rhombohedral In3Ga2AlN6 (space group R3), Pb replacing Ga (site 1 of 2), substitution level 1/4 / r²SCAN+rVV10 / total magnetization of the cell 0.906 μ_B / maximum local spin moment 0.192 μ_B
stannite-type Cu2ZnGeSe4, Mn replacing Zn, substitution level 1/4 / MS0 / total magnetization of the cell 4.975 μ_B / maximum local spin moment 4.362 μ_B
ScInAl2N4 (space group P3m1), neutral N vacancy (next to 3 Al and 1 In), 32-atom cell / DFT-PBEsol (remark: doubtful) / total magnetization of the cell 0.191 μ_B / maximum local spin moment 0.010 μ_B
trigonal In5AlAs6 (space group P31m), neutral In vacancy defect (site 1 of 2), simulation box of 36 atoms / r²SCAN+D3(BJ)-ATM (remark: doubtful) / total magnetization of the cell 0.500 μ_B / maximum local spin moment 0.079 μ_B
D03 Fe3Al, Cd replacing Fe (next to 8 Fe), substitution level 1/24 / SOGGA11 (remark: doubtful) / total magnetization of the cell 41.91 μ_B
tetragonal MnTe (space group I-4m2), Sb replacing Te, substitution level 1/16 / r²SCAN+SOC (remark: doubtful) / total magnetization of the cell 0.002 μ_B / maximum local spin moment 4.258 μ_B / magnitude of the largest atomic orbital magnetic moment 0.024 μ_B
1T-VTe2 (space group P-3m1), Ta substituting for V, 1 in 9 / vdW-DF2 (remark: doubtful) / total magnetization of the cell 10.9 μ_B
InSnTe, Ga substituting for Sn in a sheet, 1 in 8 / DFT-PBEsol (remark: doubtful: the moment doesn't fit the electron count, so bands are partly filled on this k-mesh) / total magnetization of the cell 0.556 μ_B / maximum local spin moment 0.050 μ_B
orthorhombic Ag3PS4 (space group Pmn2_1), Cr replacing Ag (site 1 of 2), substitution level 1/12 / r²SCAN+rVV10 / total magnetization of the cell 5 μ_B / maximum local spin moment 3.981 μ_B
orthorhombic SrCu2O3 (space group Cmmm), Ti replacing Sr, substitution level 1/6 / DFT-HSE06 (remark: doubtful: the cells may be in different spin or electronic states, so their differences needn't come from the stated change) / total magnetization of the cell 2 μ_B
tetragonal Y2MnAuC (space group P4/mmm), N replacing C, substitution level 1/6 / DFT-HSE06 / total magnetization of the cell 0.000 μ_B / maximum local spin moment 3.515 μ_B
trirutile NiTa2O6, Re replacing Ni, substitution level 1/4 / DFT-PBEsol / total magnetization of the cell 7 μ_B / maximum local spin moment 1.415 μ_B
monoclinic K2ThSnSe4 (space group P2/m), neutral antisite Th on the K sublattice (site 2 of 2), simulation box of 32 atoms / DFT-r2SCAN (remark: doubtful) / total magnetization of the cell 0.166 μ_B / maximum local spin moment 0.039 μ_B
tetragonal ordered InAs0.75Sb0.25 (space group P-4m2), Sn replacing As (site 2 of 2), substitution level 1/12 / sX-LDA (remark: doubtful) / total magnetization of the cell 3 μ_B
rhombohedral FrIBrCl (space group R3m), neutral Cl interstitial, simulation box of 32 atoms / DFT-PBEsol / total magnetization of the cell 1 μ_B / maximum local spin moment 0.383 μ_B
RbGaP (space group C2/m), neutral Ga vacancy, 36-atom cell / r²SCAN+D4 (remark: doubtful) / total magnetization of the cell 0.500 μ_B / maximum local spin moment 0.122 μ_B